Compound; Space group; System; Functional; Remark; Result
TaRu; Cmmm; (110) surface, 9.0 Å film; hybrid DFT (HSE06); -; average DOS within approximately ±0.2 eV of the Fermi level 0.348 states/eV per atom
Mg3TiRh4; No. 123; neutral V_Rh defect, 32-atom simulation cell, with respect to the elemental phases; PET-MAD-S 1.6 (machine-learned potential); -; E_f 2.01 eV
Zr5AlPb2; C2/c; Sn substituting for Al, 1 in 4; DFT (PBEsol); -; average DOS within approximately ±0.4 eV of the Fermi level 0.930 states/eV per atom
Ti5In3; P63/mcm; neutral Ti vacancy (8-fold site), 32-atom cell, In-rich; DFT (r2SCAN); -; E_f 1.49 eV
Pb2Sn4S4TeSe; No. 8; -; PET-MAD-S 1.6 (machine-learned potential); -; formation energy per atom -0.48 eV/atom
Hf2CoAl8; Cmmm; Pb substituting for Al (site 1 of 3), 1 in 24; DFT (PBEsol); -; average DOS within approximately ±0.4 eV of the Fermi level 0.389 states/eV per atom
AuCuSi; F-43m; (110) surface, 10.1 Å film; r2SCAN+rVV10+SOC; doubtful; average DOS within approximately ±0.2 eV of the Fermi level 0.378 states/eV per atom
ZrTiNb2N4; No. 156; P_N defect (next to 3 Nb and 3 Ti), substitution level 1/16; hybrid DFT (HSE06); -; substitutional energy 3.21 eV
CsRbPb2Br6; No. 123; -; SCAN; doubtful: it includes the strain energy of another functional's geometry; energy relative to the composition-weighted average of CsPbBr3 and RbPbBr3 in their Pm-3m forms -0.105 meV/atom
Mn2GeI6; -; neutral V_Mn defect in a sheet, calculated in a cell of 36 atoms; DFT (PBEsol); not the ground state; "net spin magnetisation per cell 33 μB; maximum site-projected spin moment 4.385 μB"
TaCu; No. 129; (100) face, d_slab = 11.1 Å; DFT (r2SCAN); -; average DOS within approximately ±0.2 eV of the Fermi level 0.713 states/eV per atom
NaNi2In2; P-1; -; DFT (r2SCAN); -; "average DOS within approximately ±0.4 eV of the Fermi level 0.573 states/eV per atom; Voigt–Reuss–Hill shear modulus 20.34 GPa; Hill-averaged Young's modulus 54.73 GPa; Poisson's ratio from the Hill-averaged bulk and shear moduli 0.345; aggregate compressional wave velocity VP 3.722 km s⁻¹; vt (polycrystal) 1.810 km s⁻¹"
CaMgSn2O6; No. 146; -; vdW-DF-C09; -; energy relative to the composition-weighted average of CaSnO3 and MgSnO3 in their R-3 forms 8.629 meV/atom
ZrW2Mo3N6; P312; -; DFT (PBEsol); -; formation energy per atom -0.72 eV/atom
IrRh6Zn; No. 123; -; DFT (PBEsol); -; average DOS within approximately ±0.4 eV of the Fermi level 1.055 states/eV per atom
PtPd3Te8; No. 12; Br_Te defect (site 2 of 3), substitution level 1/24; rev-vdW-DF2; -; average DOS within approximately ±0.4 eV of the Fermi level 0.466 states/eV per atom